Crystal, Space group, System, Functional, Ionization potential [eV]
4H-silicon carbide(10-10) surface, -, 5.3-Å-thick slab passivated with hydrogen, LDA, 5.1
1T-hafnium diselenide, -, "atomically thin sheet, 2-layer-thick film", r²SCAN+rVV10, 5.8
orthorhombic BaCl2, Pnma, "(001) surface, 4.7 Å film", r2SCAN, 8.1
KCaCO3F(11-20) surface, P-6m2, 7.7 Å thick film, PBE, 5.7
cerussite (PbCO3), Pnma, "(010) surface, 5.2 Å film", WC, 6.4
In3As2Sb(1 0 0) surface, I-4m2, 4.4 Å thick film, LDA, 5.0
cesium oxide(11-20) surface, R-3m, 8.5 Å thick film, HSE06@PBE, 3.1
K4SeTe(11-20) surface, R-3m, 5.6 Å thick film, HSE06@PBE, 4.1